Simulation summary

formula, symmetry, method, largest instantaneous local moment along one axis by DMFT [μB], paramagnet's largest lasting local moment along one axis by DMFT [μB], paramagnet's gap by DMFT [eV]
Ba2Mn2O5, "Imma, orthorhombic", "PBEsol+DMFT at 600 K, paramagnetic", 3.97, 3.87, 0.0